DFT results

With CCSD(T)//ωB97X-D3(BJ), we obtain for the gas-phase dissociative ionization e⁻ + Mg(NEtMe)(OH) → Mg(OH)⁺ + NEtMe + 2 e⁻ (remark: not checked against measurements) a thermochemical threshold energy at 0 K of 10.40 eV.

With r2SCAN+rVV10, we obtain for the ML BN/ML In2Te3 vdW heterostructure (In2Te3 in the polar α-In2Se3 phase) (√3×√3 on 1×1 cells, rotated by 30°, the polar layer strained to fit, the polar layer's dipole away from BN, which lies on its sixfold side) (remark: not checked against measurements) an interlayer binding energy of 13.68 meV/Å², an interlayer spacing between the facing atomic planes of 3.620 Å, an electrostatic potential step (vacuum above minus below) of -0.816 V and an electron transfer from the polar layer to BN of -6.50 ×10¹² cm⁻².

Calculations on ZrCl4 adsorbate on hydroxylated monoclinic HfO2(-111) with surface densities of 2.3 nm⁻² terminal OH, 2.3 nm⁻² bridging OH and 2.3 nm⁻² H2O (coverage 0.76 per nm², intact) with r2SCAN+rVV10 (remark: a bond of the surface opens) yield a deformation energy of the surface of 2.04 eV, a deformation energy of the adsorbate of 1.93 eV, an interaction energy of the deformed adsorbate and surface of -6.75 eV, a nonlocal dispersion term of the adsorption energy of -0.65 eV, a zero-point energy change on adsorption of 0.03 eV and a highest harmonic wavenumber of the adsorbate of 375 cm-1.

With RPBE//rev-vdW-DF2, we obtain for HCHO(ads) → CH2(ads) + O(ads) on IrAl(110) with mixed Al/Ir termination (remark: not checked against measurements) a reaction energy (each species adsorbed separately) of -0.31 eV.

Calculations on aqueous Si-O scission with the HF/H3O⁺ pair as the etchant (SiF3-OSi(OH)3 cluster for SiO2) (3 further explicit waters, etchant at 1 mol/L, its parts already together, associative path) with r2SCAN-D4/SMD//B3LYP-D4 (remark: this method missed its lab check) yield a Gibbs energy barrier at 25 °C (largest rise from the reactants or any minimum reached first) of 39.4 kJ/mol and a log10 of the Eyring rate per bond in s⁻¹ (25 °C, 1 mol/L of preassociated etchant) of 5.9.

With r2SCAN-D4/SMD//B3LYP-D4, we obtain for the aqueous cleavage of the Si-N bond of Si(SiH3)(NH2)2-NHSiH3 (a cluster model of silicon-rich nitride) by water (3 further explicit waters, in pure water, associative path) (remark: this method missed its lab check; the change with temperature is unreliable; ωB97M-V's Si-N barriers are far below those from measured etch rates) a log10 of the Eyring rate per bond in s⁻¹ (80 °C, in pure water) of 2.3 and a log10 of the Eyring rate per bond in s⁻¹ (160 °C, in pure water) of 2.6.

Calculations on orthorhombic TiPtSi (Pnma, #62) (r2SCAN structure, axes b < a < c) with LAK yield a mean Fermi velocity of 2.47 ×10⁵ m/s.

Calculations on Ti(C2H4)CpCl2 adsorbed on Al-terminated Al3Ti(110) with optB88-vdW//rev-vdW-DF2 (remark: the same calculation in rev-vdW-DF2 missed its lab check; some starts fell apart, so it may be short-lived) yield a formation energy (against Ti(s), CH4(g), HCl(g) and H2(g)) of 2.96 eV.

Calculations on the gas-phase dissociative electron attachment e⁻ + GaMe(NCO) → Ga(NCO)⁻ + CH3 with r2SCAN-D4//ωB97X-D3(BJ) (remark: not checked against measurements) yield a thermochemical threshold energy at 0 K of 0.51 eV.

Calculations on polar orthorhombic (Pca21) HfO2 with Sc on 3.12% of the cation sites and F on 1.56% of the anion sites (stress-free, one quasi-random Hf31ScO63F cell, uniform polarization reversal with oxygen crossing the cation planes, through Pbcm) with HSE06 on r2SCAN+rVV10 geometries (remark: not checked against measurements) yield a switching barrier of 193.7 meV per formula unit.

With r2SCAN meta-GGA, we obtain for C on Si's site next to F on C's site in 4H-SiC (P63mc) (in its lowest form at each charge) (remark: not checked against measurements) a lowest principal value of the elastic dipole (positive if it expands the crystal) (charge 0) of -22.6 eV, a middle principal value of the elastic dipole (positive if it expands the crystal) (charge 0) of 3.4 eV and a highest principal value of the elastic dipole (positive if it expands the crystal) (charge 0) of 9.7 eV.

With PBEsol on rescaled r2SCAN geometries, we obtain for Cl trapped at a vacancy of Sc in ScAl (Pm-3m) (Cl next to 1 Al and 4 Sc, one Al atom moved from its own site to a site of Sc) (remark: not checked against measurements) a binding energy of interstitial Cl to the vacancy (positive if they attract, without zero-point energy) of 1.08 eV and a binding energy of interstitial Cl to the vacancy (positive if they attract, with zero-point energy from r2SCAN) of 1.09 eV.